Calculated properties

Formula & Symmetry & Case & Theory & Result \\
\hline
Ti$_3$STe$_5$ & P3m1 & - & LDA & near-Fermi-level density of states (DOS, window half-width ≈ 0.2 eV) 0.489 states/eV per atom \\
AgAuNiIn & P3m1 & - & HSE & second-order elastic constant C$_{13}$ 92.08 GPa; second-order elastic constant C$_{33}$ 167.5 GPa; second-order elastic constant C$_{44}$ 38.64 GPa; Poisson's ratio (Voigt–Reuss–Hill average) 0.384; longitudinal acoustic velocity (polycrystalline average) 3.431 km s⁻¹; transverse acoustic velocity v$_T$ in polycrystalline form 1.489 km s⁻¹ \\
Au2InPd7Sn2 & Cm & on the lattice of Au2AgPd7Sn2 & GGA-PBEsol & near-Fermi-level density of states (DOS, window half-width ≈ 0.4 eV) 0.427 states/eV per atom \\
AgFeI$_4$ & C2 & - & GGA-PBEsol & net spin moment 0.00 μB per atom \\